When NaBC in P$\bar{6}$m2, hexagonal is calculated with G₀W₀@r2SCAN, the theoretical smallest direct gap from G0W0 with spin-orbit coupling is 1.98 eV and the smallest vertical gap minus band gap by single-shot GW including spin-orbit effects is 0.83 eV.

We ran G₀W₀@r2SCAN (with r2SCAN's spin-orbit coupling added) on B3 BeTe and found that its theoretical smallest direct gap from G0W0 with spin-orbit coupling is 4.74 eV and its smallest vertical gap minus band gap by single-shot GW including spin-orbit effects is 1.80 eV.

When BaBeH2F2 in Pnma is calculated with G₀W₀@r2SCAN (with r2SCAN's spin-orbit coupling added), the theoretical smallest direct gap from G0W0 with spin-orbit coupling is 7.31 eV and the smallest vertical gap minus band gap by single-shot GW including spin-orbit effects is 0.00 eV.

When SrNaSbSe$_3$ in P1, triclinic is calculated with G₀W₀@r2SCAN (with r2SCAN's spin-orbit coupling added), the theoretical smallest direct gap from G0W0 with spin-orbit coupling is 2.66 eV and the smallest vertical gap minus band gap by single-shot GW including spin-orbit effects is 0.05 eV.